{"formula": "wet-etch step in which aqueous NH₂O⁻ breaks the Si-Ge bond of the SiGe cluster model SiH(OH)₂-GeH₃", "case": "3 further explicit waters, etchant at 1 mol/L, associative path", "xc": "B3LYP-D4/C-PCM", "remark": "this method missed its lab check; ωB97M-V's barriers for Ge and SiGe are far above those from measured etch rates", "G(top) − G(bottom) at 25 °C for the two points that set the ωB97M-V barrier [kJ mol⁻¹]": 56.7}
{"formula": "4L GaS (AbbA/BccB/CbbC/BccB)", "case": "sites lettered from the bottom, anions in capitals", "xc": "optB86b-vdW", "remark": "not checked against measurements", "vacuum-aligned VBM (upper-side vacuum) [eV]": -5.910, "CBM energy referenced to the top-surface vacuum level [eV]": -4.106}
{"formula": "solution-phase reaction H₃PO₄ + Si(OH)₃(OGa(OH)₂(H₂O)) = P(O)(OH)₂(OGa(OH)₂(H₂O)) + Si(OH)₄ (forward direction, solvent: water)", "case": "undissociated molecules at 1 mol/L in pure water, no explicit solvent", "xc": "ωB97M-V/C-PCM//B3LYP-D4", "remark": "checked against only a few measurements", "ΔG of reaction (25 °C) [kJ mol⁻¹]": -23.8}
{"formula": "oxygen vacancy near the interface of silicon (001) with HfSiO₄", "case": "0.7 Å into the amorphous HfSiO4 from interface 2, the lower (001) face of Si against HfSiO4, at a site bonded to 2 Hf + 1 Si", "xc": "HSE06", "remark": "one site in one model", "integrated spin density in charge state 0 [μ_B]": 0.00, "minimum Si-Hf distance across the vacancy (q = 0) [Å]": 3.06}
{"formula": "bilayer of BiTeCl (Te-Bi-Cl from the bottom) sliding from AbC AbC to AbC BcA stacking", "case": "sites lettered from the bottom, anions in capitals", "xc": "r²SCAN+rVV10", "remark": "not checked against measurements", "absolute electrostatic potential step across an isolated BiTeCl layer on this lattice [V]": 0.980, "change in electrostatic potential difference across the slab (vacuum above minus vacuum below) [mV]": 59.4, "out-of-plane 2D switchable polarisation (magnitude of ΔP_z/2) [pC/m]": 0.263, "E_bind in the AbC AbC stacking [meV/Å^2]": 12.75, "barrier to interlayer sliding from the AbC AbC stacking order [meV per unit cell]": 20.77, "areal sliding energy barrier out of AbC AbC stacking [meV/Å^2]": 1.330}
{"formula": "ZrC", "sg": "Fm3̄m, no. 225", "case": "Cr interstitial migration", "xc": "r²SCAN", "remark": "not checked against measurements", "migration barrier in all three dimensions [eV]": 1.48, "solution energy at the highest saddle point, relative to bulk Cr [eV]": 7.60}
{"formula": "clean c-TaN(100) with a distorted structure", "case": "O atom (bonded to 2 O) of intact adsorbed O3, coverage 0.65 per nm²", "xc": "PBEsol ΔSCF on r²SCAN+rVV10 geometries", "remark": "its lab check passed, but had no case like this; the thin slab distorts; the surface is metastable, as it has a lower form; the slab is probably too thin, so it may be 0.4 eV off; at best metastable, as a reacted form is lower", "E_B(O 1s) (E_F = 0, calibrated to one experimental line) [eV]": 532.51}
{"formula": "the aqueous cleavage of the Si-O bond of Si(OH)2F-OSiH3 (a cluster model of SiO2) by F⁻", "case": "2 further explicit waters, etchant at 1 mol/L, associative path", "xc": "ωB97M-V/SMD//B3LYP-D4", "remark": "this method missed its lab check", "ΔE_elec of the reactant complex vs. separated reactants [kJ mol⁻¹]": -66.3, "electronic energy ΔE of the first TS (formation of the silicon-fluorine bond) with the isolated reactants as zero [kJ mol⁻¹]": -63.7, "relative electronic energy of the adduct intermediate (separated reactants set to zero) [kJ mol⁻¹]": -88.8, "second-step (Si–O bond scission) transition-state electronic energy relative to the reactants at infinite separation [kJ mol⁻¹]": -25.0, "relative electronic energy of the product complex (separated reactants set to zero) [kJ mol⁻¹]": -76.9}
{"formula": "α-cristobalite SiO₂(101) with a single-silanol density of 4.9 nm⁻²", "case": "those unreacted O-H bonds that were held in place (5 per cell) around the step O-Hf(OMe)3* → O-HfH(OMe)2* + H2C=O (earlier: Hf(OMe)4 monomer binds at O-H and loses OMe as MeOH), 1.6 nm² cell", "xc": "finite-field PBEsol", "remark": "not checked against measurements; another conformer than in r2SCAN+rVV10; each bond is taken as a local mode", "ΣI_IR of their stretches (before the step, E ∥ surface normal) [km/mol]": 292}
{"formula": "As₂Se₃ glass", "case": "reaction As-Se + NH3 → As-NH2 + H-Se of one molecule with one As-Se bond, at one 2.43 Å bond picked for a low transition state and for a low product, with the attacked As bonded to 3 Se, and the leaving Se to 2 As at an angle of 91° to the bond", "xc": "PBE0-D3(BJ) on r²SCAN+rVV10 geometries", "remark": "a learned potential made the glass", "calculated HOMO–LUMO gap at Γ of the initial molecule-free cell [eV]": 2.72, "calculated E_g(Γ) of the cell in the reactant complex [eV]": 2.70, "calculated band gap E_g at Γ for the transition structure [eV]": 2.68, "calculated product-state energy gap of the cell at the Gamma point [eV]": 2.62}
{"formula": "amorphous In-Ga-Zn-O (In:Ga:Zn = 2:1:2)", "case": "Zn atom (with a share of the trapped electrons; neighbours O at 1.97, 2.03 and 2.11 Å; nearest metal In at 2.71 Å; 2.46 Å from the defect) at an O vacancy holding one H (charge -1; as H on metal; the missing O was bonded to 1 Ga and 3 Zn; nearest metals Zn at 1.7 Å, Ga at 2.1 Å, Zn at 2.5 Å, Zn at 2.8 Å and In at 2.8 Å)", "xc": "HSE06 ΔSCF on r²SCAN geometries", "remark": "not checked against measurements; a learned potential made the glass; it may ionize in a larger cell; metals trap two of the electrons, and in HSE06 such forms are almost never as stable as charge +1; without the cell's charged background, about 0.2 eV higher per unit of positive charge", "XPS chemical shift ΔE_b of the Zn 2p level relative to its mean in the defect-free film [eV]": 0.18}
{"formula": "ferroelectric orthorhombic HfO₂", "case": "point defect Oᵢ, net spin 1 μB at charge +1 and 0 μB at charge 0", "xc": "r²SCAN", "remark": "one charge is never the lowest (negative U); this method missed its lab check", "donor level (0/+) above E_v [eV]": 0.15, "donor level (0/+) below E_c [eV]": 4.79}
{"formula": "Σ21 (4-21)[11-2] symmetric tilt grain boundary in rock-salt ZrN", "xc": "LAK + Landauer transport", "remark": "the same calculation in r2SCAN missed its lab check on pure metals' clean boundaries", "AR [fΩ m²]": 1.76, "mean electron reflection probability [%]": 66.3, "specific Landauer conductance (per unit area) [×10¹⁵ S/m²]": 0.3764}
{"formula": "HfZrO₄", "sg": "Pc, no. 7", "case": "C_O-F_O pair, polar orthorhombic phase, Hf and Zr in alternate (001) planes, charge -2, spin 1/2, on the O site with 1 Hf and 2 Zr at a mean 2.11 Å and the O site with 2 Hf and 2 Zr at a mean 2.19 Å, about C1 symmetry, nucleus: Zr with 6 O at 2.11 to 2.43 Å and 1 F at 2.14 Å, with the most spin", "xc": "HSE06", "remark": "not checked against measurements", "C_Q(⁹¹Zr) [MHz]": 21.3, "asymmetry of the EFG tensor": 0.42}
{"formula": "a-InZnO (In:Zn = 5:1)", "case": "O atom (bonded to 4 In at 2.19 to 2.44 Å), defect-free, quenched sample 4", "xc": "r²SCAN", "remark": "such values missed their lab check; a learned potential made the glass", "C_Q(¹⁷O) [MHz]": 2.56, "asymmetry η_Q of the quadrupole coupling tensor": 0.70}
{"formula": "MoSi₂", "sg": "I4/mmm, no. 139", "case": "cleavage along a (001) plane doped with P at Si sites, C11b structure, 2.44 P per nm² or 1 per 4 primitive cells of the plane, neutral cell, cut between atomic planes 1.33 Å apart, with Si outermost on both sides", "xc": "r²SCAN", "traction at a rigid opening displacement of 2.2 Å [GPa]": 4.22}
{"formula": "hydroxylated bixbyite In₂O₃(111) (3.4 bridging OH nm⁻²)", "case": "reaction O-H* + O-In(NMe2)2* → (O)2In(NMe2)* + HNMe2 (later ligand exchange; following O-H* + In(NMe2)3 → O-In(NMe2)2* + HNMe2; the grafted In is bonded to two O of the surface), 1.78 nm² cell", "xc": "HSE06-D3(BJ)//r²SCAN+rVV10", "remark": "r2SCAN+rVV10 missed its lab check on barriers", "activation energy [eV]": 0.12, "reverse activation energy from the adsorbed products [eV]": 0.06}
{"formula": "rutile SnO₂", "case": "N_O-Ta_Sn pair, in its lowest form at each charge", "xc": "HSE06", "remark": "the pair may not be bound; the supercell may bias an open shell's anisotropy; its two charges lie on unlike sites or axes; not checked against measurements", "(+1/0) charge transition level above the VBM at -1.5% hydrostatic volume change [eV]": 1.522, "(+1/0) charge transition level above the VBM at +1.5% hydrostatic volume change [eV]": 1.568, "(+1/0) charge transition level above the VBM at -2% biaxial strain in the (001) plane [eV]": 1.476, "(+1/0) charge transition level above the VBM at +2% biaxial strain in the (001) plane [eV]": 1.623, "(+1/0) charge transition level above the VBM at -1% strain under uniaxial stress along [100] [eV]": 1.540, "(+1/0) charge transition level above the VBM at +1% strain under uniaxial stress along [100] [eV]": 1.555}
{"formula": "reaction Ni(iPr-dad)2* → Ni(iPr-dad)* + iPr-dad* on Ni/Si-terminated NiSi(111) precovered with 2.6 H per nm²", "case": "1.54 nm² cell, iPr-dad: 1,4-diisopropyl-1,4-diazabutadiene", "xc": "harmonic transition-state theory on RPBE//rev-vdW-DF2", "remark": "the layer rearranges into a higher form than its reference, and a lower one may exist; DFT didn't follow the whole path; the saddle is mainly another motion than the bond's breaking; may be too fast, as any rise to the separated fragments isn't counted; the reactant is unbound in this method, so this means little", "log10 of the forward rate constant in s⁻¹ at 200 °C": -6.5, "log10 of the forward rate constant in s⁻¹ at 300 °C": -3.3, "log10 of the forward rate constant in s⁻¹ at 400 °C": -1.0}
{"formula": "amorphous In-Ga-Zn-O (In:Ga:Zn = 3:1:1)", "case": "O atom (neighbours Ga at 1.94 Å (which has 4 O), Zn at 2.06 Å (4 O), In at 2.20 Å (5 O), In at 2.40 Å (5 O); 2.63 Å from the defect) at an O vacancy (charge +2; the missing O was bonded to 3 In; nearest metals In at 2.2 Å, In at 2.5 Å, In at 3.1 Å, Ga at 3.5 Å and In at 3.5 Å)", "xc": "LAK with a full core hole on r²SCAN geometries", "remark": "such values missed their lab check; a learned potential made the glass", "O K-edge XAS onset shift vs. the same atom in the defect-free structure [eV]": -0.27, "change in oxygen K-edge X-ray absorption centroid energy from that of the same atom without the defect [eV]": -0.13}
{"formula": "amorphous In-Ga-Zn-O (In:Ga:Zn = 10:1:1)", "case": "O atom (bonded to 2 In, 1 Ga and 1 Zn; 3.51 Å from the defect) at interstitial H (charge -1; as a hydroxyl; nearest metals Ga at 2.4 Å, In at 2.6 Å, In at 2.7 Å, In at 2.7 Å and In at 3.2 Å)", "xc": "HSE06 on r²SCAN geometries", "remark": "such values missed their lab check; a learned potential made the glass; metals trap two of the electrons, and in HSE06 such forms are almost never as stable as charge +1; includes a lasting rearrangement of the glass", "C_Q(¹⁷O) [MHz]": 2.50}
{"formula": "glassy AlF₃", "case": "ligand transfer F* + BCl3 → Cl* + BFCl2, which hands Cl to a top Al atom (originally bonded to 5 F), 1.39 nm² cell", "xc": "r²SCAN+rVV10", "remark": "this method missed its lab check on barriers; one site of one small amorphous model; the barrier may be largely the molecule's release from another site", "activation energy E_a, referenced to the adsorbed state [eV]": 0.57, "transition-state energy vs. reactants at infinite separation [eV]": -0.15, "reverse activation energy from the adsorbed products [eV]": 0.84, "E_a,overall (largest rise from any state to a later one, incl. desorption) [eV]": 0.70}
{"formula": "MgO", "case": "point defect B_Mg, net spin 1 μB at charge 0 and 0 μB at charge -1", "xc": "HSE06", "remark": "such values missed their lab check", "reorganisation energy λ for q = 0, starting at the q = -1 equilibrium geometry [eV]": 2.86}
{"formula": "pristine AlN(101̄0)", "case": "ordered monolayer of the alcohol C8H18O (R-OH → RO* + H*, R = octyl, H* on a surface anion)", "xc": "optB88-vdW on rev-vdW-DF2 geometries", "remark": "not checked against measurements; a small difference, which magnifies errors", "energy change per molecule added on taking the packing density from 2.59 to 3.24 per nm² (negative if energy is released) [eV]": -4.2, "energy change per molecule added on taking the packing density from 3.24 to 4.32 per nm² (negative if energy is released) [eV]": -4.1}
{"formula": "pristine copper (111) surface", "case": "one impact of a neutral 25 eV Kr atom, incident along the normal, aimed at a point 0.1 Å from the highest Cu atom, on a line that passes 0.10 Å from Cu at the top and 1.36 Å from Cu 2.1 Å below the top, slab at 0 K, at the moment of the greatest force on the projectile", "xc": "PBEsol on r²SCAN geometries", "remark": "not checked against measurements; one trajectory, not a mean", "potential energy referenced to the undisturbed surface and a distant projectile [eV]": 11.65}
{"formula": "H interstitial in amorphous In-Sn-O (In:Sn = 9:1)", "xc": "r²SCAN", "remark": "a learned potential made the glass; not checked against measurements", "SD over sites of the lowest one-hop proton transfer barrier to another O, charge state +1 [eV]": 0.20}
{"formula": "bare Co(0001)", "case": "band of the Co-S stretch of S bonded to C and three Co (mixed with the skeletal bend at S bonded to C and three Co; skeletal bend at Co bonded to 9 Co and S; the higher in wavenumber of 2 such; one mode per cell) at the reacting site after the step EtSH → SEt* + H* (EtSH dissociates at a bond to H), 0.8 nm² cell", "xc": "PBEsol", "remark": "not checked against measurements; the product may have lower forms", "out-of-plane IR intensity per cell [km/mol]": 0.0}
{"formula": "protonolysis reaction PtClF(CO)₂(g) + HF(g) → PtF₂(CO)₂(g) + HCl(g)", "xc": "ωB97X-D3(BJ)", "bond length r(Pt–Cl) (reactant 1, reacting bond) [Å]": 2.27, "first-reactant Mayer bond order for the Pt–Cl bond that undergoes reaction": 0.83, "Hirshfeld partial charge on the Pt atom of the first reactant [e]": 0.38, "d(H–F) of the reacting bond in the second reactant [Å]": 0.93, "MBO of the reacting H–F bond in reactant 2": 0.97}
{"formula": "Co replacing Si at the (112)[11̄0] STGB in C11b WSi₂", "case": "one solute atom per 0.82 nm²", "xc": "RPBE", "remark": "not checked against measurements", "solute-induced change in the work of separation per solute atom in the Rice-Wang model, lowest-energy site on either fracture surface (negative = embrittling) [eV]": 0.64}
{"formula": "CuAl₂", "sg": "I4/mcm, no. 140", "case": "interstitial N paired with Ru substituting for Cu, θ phase structure, 96-site supercell, 3.84 Å apart, sharing 1 host neighbour, N beside 4 Al", "xc": "r²SCAN", "change in relaxation volume upon pair formation [Å³]": -0.1, "greatest distance moved by a host atom [Å]": 0.16, "Ru Bader charge [e]": -3.91, "shortest Ru-Al interatomic distance [Å]": 2.50, "off-center displacement of Ru [Å]": 0.02, "N Bader charge [e]": -2.41}
{"formula": "clean TiN(100) surface", "case": "F atom (bonded to C; one of 6 alike) of intact adsorbed hexafluoroacetylacetone (enol), coverage 0.86 per nm²", "xc": "PBEsol ΔSCF on r²SCAN+rVV10 geometries", "remark": "not checked against measurements; at best metastable, as a reacted form is lower", "core-level F 1s binding-energy shift (relative to F bonded to C in gaseous Hhfac, a mean over 6 such atoms, after adding the adsorbate-free surface's work function) [eV]": -3.62}
{"formula": "Ru(0001) surface step (CH₃)₂NNH₂(a) → CH₃N(CH₂)NH₂(a) + H(a) (1.9 MeCp/nm² preadsorbed)", "case": "1.59 nm² cell", "xc": "rev-vdW-DF2", "stretched C-H bond length in the TS geometry (bond breaking) [Å]": 1.41, "abs(ν_imag) at the TS, rigid slab [cm⁻¹]": 843, "total net Bader charge of the adsorbed species in the TS geometry [e]": -0.04, "zero-point vibrational energy correction to the forward reaction barrier [eV]": -0.15}